Computed values

Within LDA, a neutral Se-on-Sb antisite (Se_Sb) (site 1 of 2) in a sheet of GeSb₂SeTe₃ (28 atoms/cell) (remark: doubtful) is found to have a net spin magnetization integrated over the cell of 0.000 Bohr magnetons and a largest on-site spin moment of 0.000 Bohr magnetons.
Within GGA-PBEsol, Pb at the In position (Pb_In) in InSc₂N₃ in C2/m, No. 12 (x_Pb = 25%) (remark: doubtful: the moment doesn't fit the electron count, so bands are partly filled on this k-mesh) is found to have a net spin magnetization integrated over the cell of 0.854 Bohr magnetons and a largest on-site spin moment of 0.195 Bohr magnetons.
O at the S position (O_S) in MnS in R-3m, No. 166 (1 in every 14 substituted) was studied in LAK, where its net spin magnetization integrated over the cell equals 0.000 Bohr magnetons and its largest on-site spin moment equals 4.321 Bohr magnetons.
Within LDA, a neutral Mo-on-Se antisite (Mo_Se) in Mo₂S₃Se in P-6m2, No. 187 (36 atoms/cell) (remark: doubtful: the moment doesn't fit the electron count, so bands are partly filled on this k-mesh) is found to have a net spin magnetization integrated over the cell of 0.911 Bohr magnetons and a largest on-site spin moment of 0.645 Bohr magnetons.
Within GGA-PBE, a neutral missing N atom (V_N) in In₄PN₃ in P-43m, No. 215 (32 atoms/cell) (remark: doubtful: the moment doesn't fit the electron count, so bands are partly filled on this k-mesh) is found to have a net spin magnetization integrated over the cell of 0.850 Bohr magnetons and a largest on-site spin moment of 0.040 Bohr magnetons.
Within HSEsol, Mn at the Pb position (Mn_Pb) in antiperovskite PbCa₃O (1 in every 8 substituted) (remark: doubtful) is found to have a net spin magnetization integrated over the cell of 5 Bohr magnetons.
Within mBJ, a neutral Ti-on-W antisite in TiWN2 in Pmm2 (32-atom cell) (remark: doubtful) is found to have a net spin magnetization integrated over the cell of 0.438 Bohr magnetons and a largest on-site spin moment of 0.200 Bohr magnetons.
Si at the N position (Si_N) in Al₆C₃N₂ in R-3m, No. 166 (1 in every 6 substituted) was studied in SCAN (remark: doubtful: the moment doesn't fit the electron count, so bands are partly filled on this k-mesh), where its net spin magnetization integrated over the cell equals 0.761 Bohr magnetons and its largest on-site spin moment equals 0.096 Bohr magnetons.
Li at the Mg position (Li_Mg) in ZnMgCl₄ in P-4m2, No. 115 (1 in every 4 substituted) was studied in rev-vdW-DF2, where its net spin magnetization integrated over the cell equals 0.998 Bohr magnetons and its largest on-site spin moment equals 0.114 Bohr magnetons.
Within GGA-PBE, a neutral Pb vacancy (site 3 of 3) in Pb3ZrTi2O9 in P4mm (30-atom cell) (remark: doubtful: the moment doesn't fit the electron count, so bands are partly filled on this k-mesh) is found to have a net spin magnetization integrated over the cell of 0.905 Bohr magnetons and a largest on-site spin moment of 0.117 Bohr magnetons.
Within RPBE, a neutral missing Ge atom (V_Ge) in ZnMgGeO₄ in Imma, No. 74 (28 atoms/cell) is found to have a net spin magnetization integrated over the cell of 4 Bohr magnetons and a largest on-site spin moment of 0.496 Bohr magnetons.
Within GGA-PBEsol, Cu at the Zn position (Cu_Zn) (site 2 of 3) in ZnMgO₂ in Cm, No. 8 (1 in every 9 substituted) is found to have a net spin magnetization integrated over the cell of 1 Bohr magnetons and a largest on-site spin moment of 0.574 Bohr magnetons.